Computed values

compound, case, functional, remark, result
amorphous InGaZnO4 quenched at 3 K/ps, "Zn atom (bonded to 4 O; 3.31 Å from the defect) at an O vacancy (charge +2; the missing O was bonded to 2 In and 1 Ga; nearest metals In at 2.5 Å, In at 2.6 Å, Ga at 2.6 Å, Ga at 3.2 Å and Zn at 3.2 Å)", DFT (r2SCAN), such values missed their lab check; a learned potential made the glass, quadrupole coupling C_Q of ⁶⁷Zn -22.3 MHz; field-gradient asymmetry η 0.38
SiH2(ads) → SiH(ads) + H(ads) on the Mo(321) surface, -, RPBE//rev-vdW-DF2, the saddle is mainly another motion than the bond's breaking, activation barrier from the adsorbed reactant 0.23 eV
"(11-20)-cut slab of B4 (wurtzite, P63mc) GaN with 10 cationic layers and vacuum on both sides", surface loading of 3 HF for every 29 Å² of each face, r2SCAN+rVV10, not checked against measurements; some molecules are loosely bound and turn easily; sensitive to the arrangement of H, spacing between cation layers 7 and 8 (counted from the face with the higher vacuum level) 1.641 Å; spacing between cation layers 8 and 9 (counted from the face with the higher vacuum level) 1.481 Å; spacing between cation layers 9 and 10 (counted from the face with the higher vacuum level) 1.874 Å
α-cristobalite SiO2(101) with 4.9 ≡Si-OH per nm² (one OH per surface Si bearing it), "etch step (*NH)2(*O)SiF + HF(g) + HF(g) → (*NH)(*O)SiF2···*NH2 + HF(g) (HF adding across the Si-N back bond, with a second HF as the proton's relay; NH in place of two of the site's O neighbours), 1.63 nm² supercell", HSE06-D3(BJ)//r2SCAN+rVV10, r2SCAN+rVV10 missed its lab check on barriers; a higher saddle may lie on the way; the saddle covers only a later part of the step; the saddle covers only part of the step, reverse barrier (from the adsorbed products) 0.37 eV
Bi6/Ru(0001), "lowest-energy geometry found, no chemical reaction with the support", RPBE, "the same calculation in r2SCAN+rVV10 missed its lab check; a larger cell may hold a lower, longer shape", binding energy per atom against isolated adatoms (positive if bound) -0.06 eV; energy to detach one atom as an isolated adatom -0.33 eV; binding energy per atom against free atoms (positive if bound) 3.54 eV; energy to split into adsorbed clusters of 4 and 2 atoms -0.56 eV; energy to split into adsorbed clusters of 3 and 3 atoms -0.64 eV
N_O in amorphous In-Ga-Zn-O (In:Ga:Zn = 3:1:1), "In–O bond distances of 2.06, 2.06 and 2.17 Å at this oxygen site before the defect is introduced", HSE06 (relaxed in HSE06), "a learned potential made the glass; not checked against measurements, and a related check on crystals missed; one site in one model", "reaction energy of filling the O vacancy (negative if favourable) (from ½N2, charge 0 when empty and -1 when filled, Fermi level at the conduction band minimum) 1.25 eV"
antipolar Pbca-HfO2 with 3.12% of the host cations replaced by calcium and 1.56% of the oxygen sites left vacant to compensate, "epitaxially strained to the (001) plane of the polar phase at 0% biaxial strain, in its own lowest-energy orientation, single Hf31CaO63 SQS", DFT (r2SCAN), not checked against measurements, calculated band gap (counting any defect levels) 4.49 eV
hydrolytic Si–N bond scission by H3O⁺ in aqueous acid for silicon oxynitride modeled as the Si(OSiH3)(NH2)2-NHSiH3 cluster, "with 3 extra explicit water molecules and 1 M etchant, via an associative route", r2SCAN-D4/SMD//B3LYP-D4, "this method missed its lab check; the change with temperature is unreliable; probably overstates the barrier, as another protonated group would leave first; ωB97M-V's Si-N barriers are far below those from measured etch rates", "log10 of the Eyring rate per bond in s⁻¹ (80 °C, 1 mol/L of etchant) 7.2; log10 of the Eyring rate per bond in s⁻¹ (160 °C, 1 mol/L of etchant) 7.9"
Ge–H bond cleavage by F⁻ in the germanium cluster model Ge(GeH3)2(OH)–H in aqueous solution, "direct reaction in 1 M etchant without forming an adduct, 3 extra explicit solvent waters", PBE0-D3(BJ)/SMD//B3LYP-D4, "this method missed its lab check; no saddle was found, so a constrained structure stands in for it", "Gibbs energy of the first transition state relative to the separated reactants (Ge-F forms and Ge-H breaks, 25 °C) 145.3 kJ/mol"
free pair of neutral lithium and calcium atoms, "head-on approach along the lowest potential curve found, at the stated c.m. energy", scalar-relativistic r2SCAN, not checked against measurements, distance of closest approach (at 1 eV) 2.140 Å; distance of closest approach (at 3 eV) 1.694 Å; distance of closest approach (at 10 eV) 1.251 Å; distance of closest approach (at 30 eV) 0.957 Å; distance of closest approach (at 100 eV) 0.641 Å; distance of closest approach (at 300 eV) 0.4191 Å
CNH2* → CNH* + H* on the Mo/N-terminated β-Mo2N(001) surface, -, rev-vdW-DF2, this method missed its lab check, activation barrier from the adsorbed reactant 1.33 eV
Pca2_1 HfO2:Sn with 3.12% Sn on the cation sublattice and 1.56% uncompensated O vacancies on the O sublattice, "zero pressure, single Hf31SnO63 SQS realization, uniform (no nucleation or domain walls) switching via Pbcm with through-plane O displacement past the cations", r2SCAN+rVV10, -, mean travel of the anions relative to the cations 0.682 Å; effective charge of an anion over its travel -2.08 e
"RuO4 adsorbed on fluorinated monoclinic HfO2(001), with 7.6 bridging F per nm²", "coverage 0.95 per nm², intact", RPA@PBEsol//r2SCAN+rVV10, "not checked against measurements; one of several forms of this termination; the surface is metastable, as it has a lower form", adsorption energy (negative if bound) -0.64 eV
copper at the coincidence-lattice interface of aluminum (111) with the titanium-terminated (111) face of TiN, "one solute atom per 0.90 nm², with TiN strained -1.7% and -1.7% to fit a 13:12 surface-cell match at 16.1° rotation", DFT (r2SCAN), "this method missed its lab check; an idealized interface, with no sites tried inside the TiN; the fracture surfaces are metastable; a lower, rearranged form isn't counted; the conductor would break within itself first", Rice-Wang change in the work of separation per solute atom (negative if embrittling) (solute on the Al fracture surface) 0.13 eV; change in the work of separation per area (solute on the Al fracture surface) 0.02 J/m²
gas-phase reaction SiH3Cl + NH3 → SiH3(NH2) + HCl, -, ωB97M-V//PBE0-D3(BJ), -, reaction enthalpy at 298 K 43.7 kJ/mol; Gibbs energy of reaction at 298 K and 1 bar 41 kJ/mol; Gibbs energy of reaction at 500 K and 1 bar 39 kJ/mol; Gibbs energy of reaction at 700 K and 1 bar 37 kJ/mol
interstitial Si inside the layer in free-standing monolayer 2H-MoS2, -, hybrid DFT (HSE06), the same atoms are lower as another defect; not checked against measurements, binding energy of the free neutral atom to the sheet (positive if bound) 0.37 eV